DFT results

NH2/NH-terminated β-Si3N4(0001) (6.0 NH2 nm⁻², 6.0 NH nm⁻²), band of the Si-N stretch of NH2 bonded to Si (mixed with the motion of the slab's own bonds; rock of NH2 bonded to Si; 7 modes per cell) at the reacting site after the step N-MoF5* + NH3 → N-MoF4(NH2)* + HF (earlier: MoF6 binds at N-H and loses F as HF; one surface proton had also moved), cell area 1.5 nm² by DFT-PBEsol (remark: not checked against measurements; the product may have lower forms) => infrared intensity I⊥ (per cell, field perpendicular to the surface plane) 60 km/mol
antimony at the coincidence-lattice interface between Mo(110) and bcc Ta(110), areal solute density 1/0.63 nm⁻², commensurate 9:8 surface cells, θ = 19.5°, ε(Ta) = 1.1%, 1.1% by DFT-r2SCAN (remark: not checked against measurements; an idealized interface, with no sites tried inside the Ta; an atom of the conductor has entered the other material) => solute segregation energy to the free Mo fracture surface relative to a substitutional site in bulk Mo (negative if bound) -3.82 eV